Calculated properties

## Sn2CuIr [P-3m1, No. 164]
r²SCAN+rVV10 results
volume per atom: 18.9 Å3/atom

## VAlO4 [P3_121, No. 152]
evGW0 results
calculated energy gap: 7.19 eV

## Al15AgO24 [R3, No. 146]
DFT-HSE06 results
calculated energy gap: 2.39 eV

## HfSiS4 [C2/m, No. 12]
DFT-r2SCAN results
volume per atom: 23.9 Å3/atom

## Zn2EuBa2 [Cmcm, No. 63], (0 1 0)-oriented surface
DFT-r2SCAN results
molecular N2 adsorption energy (DFT, r2SCAN): -1.40 eV

## Zr2CsI5 [P-1, No. 2]
DFT-HSE06 results
calculated energy gap: 0.82 eV

## Ti4Sc2Ba6O17 [P6_3/mmc, No. 194]
DFT-HSE06 results
calculated min. direct gap: 4.28 eV
calculated E_g^SOC: 4.28 eV
density: 5.37 g cm⁻³
energy above the convex hull of competing phases: -20 meV/atom

## ScMg2BiO6 [R3, No. 146], ion: Cu, by: interstitial, directions: 1
HSE06 (on a learned potential's structures, which DFT didn't relax again where its forces were small, with any size correction from that potential's own relaxations, and in HSE06's lattice) results
remark: here with no correction for the supercell's size
HSE06 migration barrier of interstitial Cu along the lowest-energy path: 1.21 eV

## RuPrGe2 [Cmcm, No. 63], (1 3 1)-oriented surface
DFT-r2SCAN results
electron work function: 4.05 eV

## WP8O12 [R-3m, No. 166]
DFT-r2SCAN results
net spin moment: 0.00 μB per atom

## Cu2InGaS4 [I-4]
DFT-HSE06 results
calculated energy gap: 1.71 eV

## VTaO5 [Cmcm, No. 63]
DFT-r2SCAN results
calculated min. direct gap: 2.73 eV